DFT results

| compound | symmetry | system | functional | remark | result |
|---|---|---|---|---|---|
| amorphous multicomponent oxide with In, Ga and Zn cations in a mole ratio of 4:1:1 | - | In atom (bonded to 6 O at 2.07 to 2.43 Å), melt-quench model no. 1, without defects | LAK on r2SCAN geometries | such values missed their lab check, which had only other elements; a learned potential made the glass | quadrupole coupling C_Q of ¹¹⁵In 255 MHz |
| otherwise H-terminated Si(001)-(2×1) with nonrebonded SB steps | - | reaction SiCl2(g) → SiCl2* (addition to dangling bonds; the Si atom bridges the two sites) at two neighbouring atoms of a step's edge (bare Si and bare Si), 4.73 nm² surface cell | rev-vdW-DF2//r2SCAN+rVV10 | not checked against measurements | reaction energy (from the separated reactants to the product) -2.29 eV |
| melt-quenched amorphous InGaZnO4 (quench rate 270 K/ps) | - | Zn atom (bonded to 4 O at 1.95 to 2.02 Å), melt-quench model no. 7, without defects | HSE06 on r2SCAN geometries | such values missed their lab check; a learned potential made the glass | quadrupole coupling C_Q of ⁶⁷Zn 10.2 MHz |
| bare W(110) slab | - | (cyclopentadienyl)tris(dimethylamido)hafnium adsorbed on a full inhibitor layer of 1,2,4-triazole (bound by triazole → C2H3N3*; 2.7 per nm²), 1.48 nm² periodic slab, gas held at 10 Pa | transition-state theory on optB88-vdW//r2SCAN+rVV10 | not checked against measurements; with estimated vibrations | log10 of the equilibrium fractional coverage by the intact molecule, ignoring reactions (250 °C) -2.9 |
| rhodium aluminide (RhAl) | Pm-3m | free-standing 0.63 nm thick (110) film, 3-atomic-layer slab, ordered N adsorption on the top side at a coverage of 8 × 10¹⁴ atoms/cm², conduction along [001] at 300 K | PBEsol on rescaled r2SCAN geometries | not checked against measurements; functionals differ widely on its moments | ballistic conductance per width 7.11 G₀/nm; ballistic conductance per cross-sectional area 0.873 ×10¹⁵ S/m²; ratio to the bulk's ballistic conductance per area 1.81; ratio to the bulk's conductivity (at the same constant relaxation time) 1.11; ratio to the clean film's ballistic conductance (along the same crystal direction) 1.03 |
| methylated amorphous SiO2 (a model of SiOCH), with 2.8 Si-CH3 and 1.4 OH per nm² | - | MoO2Cl2 adsorbed on a full inhibitor layer of acetylacetone (enol) (bound by Hacac + OH* → C5H7O2* + H2O; 0.7 per nm²), 1.45 nm² cell, gas at 10 Pa | transition-state theory on rev-vdW-DF2//r2SCAN+rVV10 | not checked against measurements; one patch of a glass that a learned potential made; the slab may have a lower form; with estimated vibrations | log10 of the equilibrium fractional coverage by the intact molecule, ignoring reactions (400 °C) -10.4 |
| interstitial H near the interfaces of the HfO2/SiO2 stack on Si(110) | - | 2.7 Å into the amorphous SiO2 from interface 4, the lower (110) face of Si against SiO2, bonded to 1 O at charge +1, bonded to 1 H at charge -1 | TASK | one site in one model; a metastable level in HSE06; the defect moves or rebonds away from this site; the same calculation in HSE06 missed its lab check | transition level above valence band of Si (0/-1) 0.56 eV |
| ferroelectric orthorhombic hafnium(IV) oxide | - | point defect V_O, charge -1, spin 1/2, on the O site with 4 Hf at a mean 2.18 Å, about C1 symmetry, nucleus: Hf with 6 O at 2.04 to 2.23 Å, 3.38 Å from the atom with the most spin | PBEsol on HSE06 geometries | hardly checked against measurements for such a metal; the electron may be partly the host's own; the orbital term is left out, and may be large; the isotropic part lacks core polarization | isotropic ¹⁷⁷Hf hyperfine coupling a 53.3 MHz; axial ¹⁷⁷Hf hyperfine coupling b (A∥ = a + 2b) 4.61 MHz |
| amorphous Al2O3 with 7.2 OH per nm² | - | Hf atom (bonded to 10 C and 2 Cl, and to O of the surface) of intact adsorbed HfCp2Cl2, coverage 0.90 per nm² | r2SCAN ΔSCF on r2SCAN+rVV10 geometries | its lab check passed, but had no case like this; one small patch, and a learned potential made the glass; the surface is metastable, as it has a lower form; its calibration, in a metal, may not carry over; less sure for a transition metal in a compound | core-level Hf 4f7/2 binding energy (from the vacuum level of the adsorbate-free surface, calibrated to one measured line) 21.69 eV |
| surface reaction CH2CHCH2* → CH2CCH2* + H* on the Ni-terminated δ-Ni2Si(100) surface (axes b < a < c) | - | - | harmonic transition-state theory on rev-vdW-DF2 | this method missed its lab check on barriers | log10 of the forward rate constant in s⁻¹ (200 °C) 1.6; log10 of the forward rate constant in s⁻¹ (300 °C) 3.5; log10 of the forward rate constant in s⁻¹ (400 °C) 4.8; log10 of the backward rate constant in s⁻¹ (300 °C, per site at unit coverages) 8.7 |
| rhodium monosilicide (RhSi) | Pnma | N trapped at a vacancy of Rh, 3 Si and 1 Rh around the nitrogen atom | r2SCAN meta-GGA | not checked against measurements | binding energy of interstitial N to the vacancy (positive if they attract, without zero-point energy) 2.17 eV; binding energy of interstitial N to the vacancy (positive if they attract, with zero-point energy) 2.18 eV |
| TiN | Fm-3m | N vacancy at the coherent twin boundary through the cations on (111) | r2SCAN meta-GGA | - | relaxation volume (far from the fault) -0.4 Å³ |